In3TaO7 (space group C2221), (101) surface; r²SCAN; E_vac − E_VBM: 7.02 eV
(001) RbTiO3 surface (space group No. 2); r²SCAN; E_vac − E_VBM: 4.36 eV
(111) Mg2MnTiN4 surface (space group No. 10); GGA-PBEsol; E_vac − E_VBM: 4.14 eV
(001) tetragonal BaSnF4 surface; r2SCAN+rVV10; E_vac − E_VBM: 5.95 eV
(010) Zn18Ga3Al20As19S20 surface (space group No. 8); r²SCAN; E_vac − E_VBM: 4.59 eV
(100) Sr3Ti2O7 surface (space group No. 25); r2SCAN+U; E_vac − E_VBM: 3.45 eV
(110) Sr4GeP4 surface (space group No. 218); r²SCAN; E_vac − E_VBM: 2.85 eV
(10-10) LaAl3C3 surface (space group No. 194); r²SCAN; E_vac − E_VBM: 3.55 eV
(101) ZnGa5HfN7 surface (space group No. 21); r²SCAN; E_vac − E_VBM: 5.15 eV
(10-10) Cu18In9Ga8IrO36 surface (space group No. 164); r²SCAN; E_vac − E_VBM: 4.97 eV
(0001) CuSc3SiS7 surface (space group No. 148); r²SCAN; E_vac − E_VBM: 6.03 eV
(10-10) hexagonal antiperovskite Ba3SbN surface; r²SCAN; E_vac − E_VBM: 3.19 eV
(001) KLaVO4 surface (space group No. 129); r²SCAN; E_vac − E_VBM: 1.57 eV
(001) BaPbSe2 surface (space group No. 15); r²SCAN; E_vac − E_VBM: 4.43 eV
(10-10) CaZnOS surface (space group No. 186); r²SCAN; E_vac − E_VBM: 5.43 eV
(100) GeSiH2Cl2 surface (space group No. 59); r²SCAN; E_vac − E_VBM: 6.08 eV